First-principles data

Task: estimate the r2SCAN result for KScVO₄F (#33).
Answer: density 2.74 g/cm³, energy above competing phases -14 meV/atom and cohesive energy 5.86 eV/atom

Task: estimate the r2SCAN result for Li₁₉Cu₂Zn₃Si₈ (#187).
Answer: density 2.25 g/cm³, energy above competing phases 58 meV/atom, cohesive energy 2.72 eV/atom and states at Fermi level 0.20 per eV per atom

Q: What does r2SCAN+rVV10 give for BeSeO₄ (#82)?
A: The density is 3.38 g/cm³, the energy above competing phases is -57 meV/atom and the cohesive energy is 4.46 eV/atom.

Task: estimate the r2SCAN+D4 result for TeS2 (R-3m).
Answer: density 4.23 g/cm³ and energy above competing phases 99 meV/atom

Task: estimate the r2SCAN result for ScVIr2Sb2 (I-42d).
Answer: density 10.26 g/cm³, energy above competing phases -66 meV/atom and cohesive energy 5.48 eV/atom

Q: What does r2SCAN+rVV10 give for Se₁₁S (#3)?
A: The density is 4.67 g/cm³, the energy above competing phases is 10 meV/atom and the cohesive energy is 2.72 eV/atom.

Task: estimate the r2SCAN result for Ti₃Si₂N₆ (#164).
Answer: density 4.15 g/cm³, energy above competing phases 94 meV/atom, cohesive energy 6.27 eV/atom and states at Fermi level 0.23 per eV per atom

Task: estimate the r2SCAN result for BeSiP₂ (#115).
Answer: density 2.47 g/cm³, energy above competing phases 8 meV/atom and cohesive energy 4.25 eV/atom

Q: What does r2SCAN+U give for Nb₄VO₅ (#166)?
A: The density is 6.80 g/cm³, the energy above competing phases is 39 meV/atom and the states at Fermi level is 0.26 per eV per atom.

Task: estimate the r2SCAN result for HfNb3C3N (P4mm).
Answer: density 9.24 g/cm³, cohesive energy 7.55 eV/atom and states at Fermi level 0.354 per eV per atom

Q: What does r2SCAN give for NaTiO₂ (#227)?
A: The density is 4.04 g/cm³, the energy above competing phases is 32 meV/atom and the cohesive energy is 5.53 eV/atom.

Task: estimate the r2SCAN result for K6CaCl8 (Fm-3m).
Answer: density 1.89 g/cm³, energy above competing phases 2 meV/atom and cohesive energy 3.51 eV/atom